First-principles data

formula & symmetry & case & theory & remark & result \\
\hline
orthorhombic BaY$_{3}$Ru & No. 51 & (001) facet, film 19.9 angstroms in thickness & BLYP & doubtful: it includes the strain energy of another functional's geometry & surface formation energy 0.55 J m⁻² \\
BaPt4Ge12 & Im-3 & Ag substituting for Pt, 1 in 8 & r2SCAN & - & substitution energy 1.87 eV \\
Na3Tl2Br5 & C2/m & - & r2SCAN+SOC & doubtful: it includes the strain energy of another functional's geometry & formation energy per atom -1.50 eV per atom \\
monoclinic CuSe$_{2}$Cl & No. 14 & isolated sheet, layer number N = 1 & r2SCAN+D3(BJ) & - & average electron effective mass 1.00 m_e \\
monoclinic PtCu$_{2}$Al & No. 12 & (010) facet, film 8.3 angstroms in thickness & PET-OMat-S (machine-learned potential) & - & surface formation energy 1.76 J m⁻² \\
SnZnSSe & - & Ga substituting for Zn in a sheet, 1 in 9 & r2SCAN & - & cell spin magnetic moment 1 Bohr magnetons; maximum local spin moment 0.064 Bohr magnetons \\
rhombohedral ZrSe$_{2}$ & No. 166 & isolated sheet, layer number N = 1 & r2SCAN+D3(BJ)-ATM & - & formation energy per atom -1.51 eV per atom \\
orthorhombic UO$_{2}$Br & No. 63 & isolated sheet, layer count 2 & HSE06+D3(BJ) & - & theoretical bandgap energy 2.38 eV \\
hexagonal ordered InSe$_{0.5}$S$_{0.5}$ & No. 186 & isolated sheet, layer count 4 & r2SCAN+D3(BJ) & - & electron affinity 4.51 eV \\
alpha-Mg$_{2}$C$_{3}$ & - & $\mathrm{Re_{Mg}}$ defect, doped with 12.5% rhenium & r2SCAN & - & theoretical energy of the lowest unoccupied state relative to the highest occupied state 0.000 eV \\
Au2GeSb & Pmmn & (001) surface, 14.8 Å film & PBEsol & - & work function φ 4.58 eV \\
trigonal HfNbPtS$_{6}$ & No. 156 & neutral $\mathrm{Pt_{Nb}}$ defect, calculated in a cell of 36 atoms & HSE06+D3(BJ) & - & DOS near E$_{F}$ (about ±0.4 eV) 0.176 states/eV per atom \\
triclinic Sc$_{6}$As$_{2}$P$_{3}$S & No. 2 & $\mathrm{Zr_{Sc}}$ defect (next to 1 As, 3 P and 2 S), 1 in every 18 substituted & HSEsol & - & DOS near E$_{F}$ (about ±0.4 eV) 0.190 states/eV per atom \\
monoclinic Pt$_{4}$CuGa & No. 12 & (100) facet, film 5.5 angstroms in thickness & vdW-DF2 & doubtful: it includes the strain energy of another functional's geometry & surface formation energy 1.17 J m⁻² \\
SmCo2Ge2 & I4/mmm & - & r2SCAN & - & DOS near E$_{F}$ (about ±0.2 eV) 1.193 states/eV per atom; degree of spin polarisation around E$_{F}$ 64.21 %; maximum local spin moment 5.287 Bohr magnetons \\
hexagonal Zr$_{2}$Co$_{3}$Al & No. 194 & (10-10) facet, film 13.1 angstroms in thickness & PET-OMat-S (machine-learned potential) & - & surface formation energy 2.12 J m⁻² \\
tetragonal Fe$_{6}$CoPd$_{3}$Ni$_{2}$ & No. 99 & $\mathrm{Cu_{Pd}}$ defect (site 3 of 3), doped with 16.7% copper & r2SCAN+rVV10 & - & DOS near E$_{F}$ (about ±0.4 eV) 0.659 states/eV per atom; degree of spin polarisation around E$_{F}$ -60.59 %; cell spin magnetic moment 44.7 Bohr magnetons; maximum local spin moment 3.188 Bohr magnetons \\
MgLa2Zn3Al4 & C222 & Sn substituting for Al (site 1 of 3), 1 in 12 & HSE06 & - & DOS near E$_{F}$ (about ±0.4 eV) 0.265 states/eV per atom \\
hexagonal TiPdGe & No. 187 & - & r2SCAN+rVV10 & - & DOS near E$_{F}$ (about ±0.2 eV) 0.455 states/eV per atom; ⟨v$_{F}$⟩ 4.036 10⁵ m/s \\
LaPdIn4Ga2 & P4/mmm & - & r2SCAN+D3(BJ) & - & DOS near E$_{F}$ (about ±0.4 eV) 0.284 states/eV per atom \\
monoclinic Hf$_{4}$TaMo$_{3}$Ge$_{4}$ & No. 6 & - & r2SCAN & - & theoretical bandgap energy 0.00 eV \\
wurtzite-stannite Li$_{2}$CdGeS$_{4}$ & - & (110) facet, film 10.2 angstroms in thickness & HSE06 & - & average nearest-neighbor distance 2.293 Å; film thickness (nucleus to nucleus) 9.334 Å; minimum atomic pair distance r$_{min}$ 2.157 Å \\
trirutile NiTa$_{2}$O$_{6}$ & - & vanadium replacing Ni, 1 in every 4 substituted & PBEsol & doubtful: the moment doesn't fit the electron count, so bands are partly filled on this k-mesh & cell spin magnetic moment 7.441 Bohr magnetons; maximum local spin moment 1.621 Bohr magnetons \\
trigonal LaCuS$_{2}$ & No. 156 & (11-20) facet, film 12.1 angstroms in thickness & HSE12 & doubtful: it includes the strain energy of another functional's geometry & surface formation energy 0.51 J m⁻² \\